one Na atom on free-standing pristine graphene, at 2% biaxial tension
functional: HSE06+rVV10 on r2SCAN+rVV10 geometries
remark: not checked against measurements
barrier to pass through the sheet from where it lands: 13.66 eV

one Zr adatom on free-standing monolayer 1H-MoS2 with one Mo replaced by Re
functional: rev-vdW-DF2 on r2SCAN+rVV10 geometries
remark: not checked against measurements
barrier to pass through the sheet from where it lands: 2.05 eV